DFT results

r²SCAN+D3(BJ) gives a neutral Ti vacancy in TiNbRu4Al2 in #166 (32-atom cell, from the pure elements) a defect formation energy of 5.6 eV.